First-principles data

## monoclinic ZrSe3(001) on monoclinic Al2O3(100)
r²SCAN+rVV10 results
work of separation: 0.33 J/m²
shortest distance across: 3.25 Å
interface dipole: -0.19 eV

## orthorhombic Sr2PdO3(001) on hexagonal MoS2(0001)
r²SCAN+rVV10 results
work of separation: 0.52 J/m²
shortest distance across: 3.20 Å
interface dipole: -1.71 eV